DFT results

We ran detailed balance with unit sticking on optB88-vdW//rev-vdW-DF2 on RuCp2 adsorbed on Al-terminated RuAl(100) (remark: the same calculation in rev-vdW-DF2 missed its lab check on binding energies) and found that its base-10 logarithm of the desorption rate constant in s⁻¹ at 200 °C is 9.7, its base-10 logarithm of the desorption rate constant in s⁻¹ at 300 °C is 10.7 and its base-10 logarithm of the desorption rate constant in s⁻¹ at 400 °C is 11.4.
When tetrakis(dimethylamido)hafnium adsorbed on a full inhibitor layer of 2,2,6,6-tetramethyl-3,5-heptanedione (enol) (bound by Hthd + OH* → C11H19O2* + H2O; 1.7 per nm²) on amorphous HfO2 with 6.7 OH per nm² (1.19 nm² cell) is calculated with HSE06-D3(BJ)//r²SCAN+rVV10 (remark: not checked against measurements; one patch of a glass that a learned potential made), the adsorption energy for molecular (undissociated) adsorption, negative if favourable is -0.70 eV.